DFT results

* Mo2ZnLi2N4 [#166]: r²SCAN crystal density 6.08 g cm⁻³, energy of cohesion 4.48 eV atom⁻¹, N(EF) 0.07 per eV per atom
* AsBr6Cl3 [#146]: rev-vdW-DF2 crystal density 3.46 g cm⁻³, signed distance to the hull of all other phases (positive above) 129 meV per atom
* AgHg2AsCl2 [I-42d]: r2SCAN+D4 crystal density 6.35 g cm⁻³, signed distance to the hull of all other phases (positive above) 61 meV per atom
* TeSe [#1]: r2SCAN+rVV10 crystal density 5.66 g cm⁻³, signed distance to the hull of all other phases (positive above) 2 meV per atom, energy of cohesion 2.60 eV atom⁻¹
* Nd2Ti2O7 [P21]: PBEsol crystal density 6.14 g cm⁻³ [experiment: Nd2Ti2O7 (P21/m): density = 5850 kg/m³]
* Rh8Eu3B6 [#69]: r²SCAN crystal density 9.58 g cm⁻³, signed distance to the hull of all other phases (positive above) -3 meV per atom, energy of cohesion 5.83 eV atom⁻¹, N(EF) 0.53 per eV per atom
* Bi2BaLi2 [#129]: r²SCAN crystal density 6.66 g cm⁻³, signed distance to the hull of all other phases (positive above) -20 meV per atom, energy of cohesion 2.78 eV atom⁻¹, N(EF) 0.40 per eV per atom
* La2C2S [C2/m]: PBEsol crystal density 5.62 g cm⁻³, N(EF) 0.40 per eV per atom